Within DFT (r2SCAN), CuInSb2S5 (Cmc21) is found to have an n-type DOS effective mass of 0.34 mₑ, an effective density of states for electrons at room temperature of 5.1e+18 cm⁻³, an energy of the next conduction band above the lowest one of 0.33 eV, an effective hole mass of 1.1 mₑ, an effective hole mass for density of states calculations of 2.0 mₑ and an effective density of states in the valence band at room temperature of 6.9e+19 cm⁻³.

Within DFT (r2SCAN), orthorhombic La3Tl5 (Cmcm) is found to have an average QTAIM atomic volume of La of 25.6 Å³ and an average QTAIM atomic volume of Tl of 32.9 Å³.

NbNiRuGa (I-4m2) was studied in DFT (r2SCAN), where its small-sphere absorption in water over the 400–700 nm range equals 9.5 μm²/μm³ and its small-sphere absorption in water over the 700–1350 nm range equals 2.5 μm²/μm³.

Within DFT (r2SCAN), Ti4W2Si3C3 (C2/c) is found to have a maximum ρλ over the transport axes of 27.2 ×10⁻¹⁶ Ω m².

Within DFT (r2SCAN), orthorhombic LaSc2Ga4 (Immm) is found to have a C44 of 43.8 GPa, a C55 of 56.0 GPa and a C66 of 61.5 GPa.

Within r2SCAN+rVV10, monoclinic Na2CdPuSe4 (P2/m) is found to have a computed bandgap of 0.55 eV.

Within DFT (r2SCAN), tetragonal TaRhPd6 (I4/mmm) is found to have a nearest-neighbour Rh–Pd distance of 2.72 angstrom, a nearest-neighbour Ta–Pd distance of 2.72 angstrom and a closest Pd–Pd contact distance of 2.76 angstrom.

rhombohedral SrZn(SO4)2 (R-3) was studied in DFT (r2SCAN), where its Vzz(Sr) equals 2.01 ×10²¹ V/m², its ηQ(Sr) equals 0.00, its unsigned quadrupole coupling constant (QCC) of Sr equals 14.8 MHz, its highest pure quadrupole resonance frequency of strontium equals 2.47 MHz, its Vzz(Zn) equals -0.93 ×10²¹ V/m² and its ηQ(Zn) equals 0.00.

tetragonal LaY4Rh5 (P4/mmm) was studied in DFT (r2SCAN), where its Vzz(La) equals -10.0 ×10²¹ V/m², its ηQ(La) equals 0.00, its unsigned quadrupole coupling constant (QCC) of La equals 49.8 MHz and its highest pure quadrupole resonance frequency of lanthanum equals 10.7 MHz.

Within DFT (r2SCAN), Y2CoGe (Amm2) is found to have an enthalpy of formation of -0.55 eV atom⁻¹.

Within DFT (r2SCAN), orthorhombic Y2Cu2O5 (Pnma) is found to have a valence-band separation Ev1 − Ev2 within the VBM spin channel of 0.00 eV.

monoclinic C14H16N2OS (P2_1) was studied in r2SCAN+rVV10, where its energy above the convex hull equals 235 meV/atom, its atomisation energy per atom equals 4.77 eV atom⁻¹ and its mass per unit volume equals 1.34 g cm⁻³.

triclinic NaCuCl3 (P-1) was studied in r2SCAN+U+rVV10, where its nearest-neighbour Cu–Cl distance equals 2.27 angstrom and its nearest-neighbour Na–Cl distance equals 2.68 angstrom.

Within r2SCAN+rVV10, monoclinic Ag(NH3)I (P2_1/m) is found to have a 5p-projected electron count per I site in the occupied bands of 5.5 and an iodine 5p band centre (filled states only, valence band top at zero) of -1.99 eV.

Within r2SCAN shifted to the HSE06 gap, monoclinic Li2PbSiSe3S (Cm) is found to have a n (λ = 589 nm, E at 60° to c) of 2.79, a 589 nm refractive index along an indicatrix axis inclined at 19° to a of 2.95 and an index of refraction for b-polarized light (589 nm) of 3.08.

monoclinic La4CoPd (C2/c) was studied in DFT (r2SCAN), where its enthalpy of formation equals -0.25 eV atom⁻¹.

Within DFT (r2SCAN), cubic Cr3Al (Pm-3n) is found to have an unsigned quadrupole coupling constant (QCC) of Al of 2.75 MHz and a highest pure quadrupole resonance frequency of aluminum of 0.824 MHz.

monoclinic Ag2CuNpO6 (C2/m) was studied in r2SCAN+U, where its Drude plasma energy ħΩ_p equals 1.20 eV, its r.m.s. Fermi speed equals 1.63 ×10⁵ m/s, its interconnect figure of merit ρλ equals 60.7 ×10⁻¹⁶ Ω m², its smallest intraband plasma frequency equals 1.01 eV, its max. plasma freq. equals 1.32 eV and its ρλ product along the best axis equals 47.9 ×10⁻¹⁶ Ω m².

triclinic C14H11ErN2O11 (P-1) was studied in r2SCAN+rVV10, where its C24 equals -6.9 GPa, its C25 equals 2.4 GPa, its C26 equals -3.5 GPa, its C34 equals -5.2 GPa, its C35 equals -0.8 GPa and its C36 equals -3.2 GPa.

Within r2SCAN+rVV10, K3Y2ScS6 (C2/m) is found to have an electron effective mass along the b axis of 0.57 mₑ, an electron effective mass along a direction 5° from [100] of 0.61 mₑ and a me* at 5° from the ab-plane normal of 0.88 mₑ.

Within r2SCAN+rVV10, rhombohedral Cs4Ac3BiS8 (R-3m) is found to have a 5f-projected electron count per Ac site in the occupied bands of 0.5, an actinium 5f band centre (filled states only, valence band top at zero) of -2.19 eV, a 3p-projected electron count per S site in the occupied bands of 4.9 and a sulfur 3p band centre (filled states only, valence band top at zero) of -0.99 eV.

Within r2SCAN+rVV10, triclinic NaZn(OH)3·3H2O (P-1) is found to have a computed bandgap of 4.15 eV.

C12H5Cl2F4Hg2NO2 (P21) was studied in r2SCAN+rVV10, where its average QTAIM atomic volume of N equals 7.1 Å³, its average QTAIM atomic volume of H equals 6.5 Å³, its average QTAIM atomic volume of Hg equals 24.1 Å³, its average QTAIM atomic volume of C equals 9.7 Å³, its average QTAIM atomic volume of O equals 15.4 Å³ and its average QTAIM atomic volume of Cl equals 28.6 Å³.

rhombohedral Ag2Ga3Al6 (R-3m) was studied in DFT (r2SCAN), where its small-sphere absorption in water over the 400–700 nm range equals 3.7 μm²/μm³ and its small-sphere absorption in water over the 700–1350 nm range equals 0.95 μm²/μm³.